Ag₇Au (C2/m) | HISS | calculated band gap: 0.00 eV
CO2 (Cmce), at 0.5 GPa | r2SCAN+rVV10 | electron band mass: 0.71 m0
TiFe₆Ge₄Si₂ (P6/mmm), under uniaxial strain of +3% in the [11̄00] direction, other dimensions fixed | HSEsol | magnetization M: 0.01 Bohr magnetons per atom
CsAlTe₂ (C2/c) | HSE06 | formation energy from the elements: -0.99 eV/atom
Hf₂NbSnS₈ (P2/m), -2% uniaxial strain parallel to [001] | HSE06+D3(BJ) | calculated band gap: 0.00 eV
ordered In₀.₅Al₀.₅N (P3̄m1) | r²SCAN | electron band mass: 0.21 m0
Ba2PbBr3I3 (P-62c) | PET-OMAD-S (machine-learned potential) | atomic volume: 34.2 Å³ per atom
Cd₂MgSe₃ (Immm) | M08-SO | calculated min. direct gap: 2.997 eV
IrPtAg₂Al₄ (P4mm), -1.5% uniaxial strain parallel to [100] | MS-PBEl | atomic volume: 15.0 Å³ per atom
Ti₂Sn (P6₃/mmc), (101̄0)-plane biaxial strain: +2.4%, cell clamped out of plane | PBEsol | electronic density of states near the Fermi level (within about 0.2 eV): 0.691 states/eV per atom | elastic strain energy: 17.43 meV per atom | average in-plane stress (σxx + σyy)/2 (tensile > 0): 6.162 GPa
Na₂BaSrB₂O₆ (Cm), -1% biaxial strain parallel to (100) | HSE06 | electron band mass: 0.52 m0
MnPd₂Au (Fm3̄m) | MACE-MPA-0 (machine-learned potential) | atomic volume: 16.2 Å³ per atom
BiSF (P6₃mc) | LDA | atomic volume: 20.7 Å³ per atom
BaYCu₂Ga₂ (P3̄m1), +2.4% uniaxial strain parallel to [11̄00] | vdW-DF3-opt2 | electronic density of states near the Fermi level (within about 0.2 eV): 0.701 states/eV per atom
NiFe₂Se₄ (C2/m), -2.25% biaxial strain parallel to (001) | PET-OMat-S (machine-learned potential) | atomic volume: 16.2 Å³ per atom
stannite copper cadmium tin sulfide (I4̄2m), -0.5% uniaxial strain parallel to [110] | HSE06 | calculated band gap: 1.25 eV [expt.: unstrained Cu2CdSnS4 (tetragonal, I-42m): band gap 1.39 eV]